Computed values

In the lab, KClO4 (Pnma) shows a formation enthalpy of -432.75 kJ/mol (298 K). With r2SCAN+rVV10, we obtain for cubic KClO4 (space group F-43m) an E_f of -0.7 eV/atom.
Calculations on PdPtPo2 (space group P-3m1) with DFT (PBE) yield an E_f of -0.2 eV/atom.
Calculations on NaPdGeH (space group P4/nmm) with r2SCAN meta-GGA yield an E_f of -0.1 eV/atom.
Calculations on intermetallic Sr2Sn (space group Pnma) with r2SCAN+rVV10 yield an E_f of -0.8 eV/atom.
With DFT (PBE), we obtain for Y2NH2 (space group P-3m1) an E_f of -1.1 eV/atom.
With r2SCAN meta-GGA, we obtain for the technetium ruthenium carbide Tc2RuC (space group P-6m2) an E_f of 0.0 eV/atom.
Calculations on the lithium cadmium oxide Li5CdO3 (space group P2/c) with HSE06 hybrid DFT yield an E_f of -1.7 eV/atom.
Calculations on the mercury platinum sulfide HgPt3S4 (space group P21/c) with r2SCAN+rVV10 yield an E_f of -0.4 eV/atom.
With r2SCAN meta-GGA, we obtain for the rhodium indium carbide Rh3InC (space group Pm-3m) an E_f of -0.2 eV/atom.
With r2SCAN+rVV10, we obtain for Pd3H2 (space group P-3m1) an E_f of -0.1 eV/atom.
With r2SCAN meta-GGA, we obtain for Be(OH)F (space group Cc) an E_f of -2.5 eV/atom.
When AgGaS2 (I-42d) is measured, the formation enthalpy is -302.8 kJ/mol (298 K, EMF). Calculations on the silver gallium sulfide AgGaS2 (space group C222) with r2SCAN meta-GGA yield an E_f of -0.6 eV/atom.
Calculations on Li3Al2Nb3O12 (space group R-3) with r2SCAN meta-GGA yield an E_f of -2.9 eV/atom.
With optB86b-vdW, we obtain for the mercury hafnium chloride HgHfCl4 (space group C2/c) an E_f of -1.6 eV/atom.
With r2SCAN meta-GGA, we obtain for ZrCoAs (space group F-43m) an E_f of -0.9 eV/atom.
With r2SCAN+rVV10, we obtain for KInI2Br2 (space group Cc) an E_f of -1.2 eV/atom.